aluminum antimonide (P63/mmc) | hybrid DFT (HSE06) | calculated band gap: 0.0 eV [experimental value: AlSb (sphalerite, F-43m): band gap 1.6 eV (298 K)]
S4Se4W3Zr (P-6m2), (0001)-plane biaxial strain: +2.4% | GFN1-xTB (tight binding) (remark: doubtful: it relaxed to a cell whose proportions differ from the given one's by over 8%) | E(ε) − E(0): 12.19 meV per atom | mean in-plane stress (negative in compression): 4.261 GPa
Al2InN3 (Cc) | revPBE | calculated band gap: 2.1 eV
Li2NbO6Ta (R-3), (0001)-plane biaxial strain: +1% | DFT (PBEsol) | mean atomic volume: 11 Å3/atom